Computed values

compound & space group & system & method & remark & result \\
\hline
m-HfO₂ & - & Na at the Hf position, net spin 3 μB at charge +2 and 2 μB at charge +1 & HISS & the spin is unsure; the same atoms are lower as another defect & total mass-weighted distortion ΔQ (+2/+1) 3.57 amu^½ Å; ΔR_max between charge states +2 and +1 0.18 Å \\
β-Si₃N₄ & - & As at the Si position, net spin 1 μB at charge 0 and 0 μB at charge -1, in a metastable form at charge -1 & DD-r2SCAN & one charge is never the lowest (negative U) & total mass-weighted distortion ΔQ (0/-1) 3.40 amu^½ Å; ΔR_max between charge states 0 and -1 0.64 Å \\
c-Si & - & substitutional Se paired with substitutional Sb, net spin 0 μB at charge +1 and 1 μB at charge 0 & DD-r2SCAN & it has rearranged away from the named sites & total mass-weighted distortion ΔQ (+1/0) 0.96 amu^½ Å; ΔR_max between charge states +1 and 0 0.09 Å \\
α-quartz SiO₂ & P3₂21 & O monovacancy paired with Sn at the Si position, net spin 0 μB at charge 0 and 1 μB at charge -1 & HISS & - & total mass-weighted distortion ΔQ (0/-1) 5.90 amu^½ Å; ΔR_max between charge states 0 and -1 0.54 Å \\
4H-SiC & P63mc & Ni on Si's site, on the hexagonal site of Si, net spin 2 μB at charge 0 and 3 μB at charge -1 & HISS & - & total mass-weighted distortion ΔQ (0/-1) 0.68 amu^½ Å; ΔR_max between charge states 0 and -1 0.05 Å \\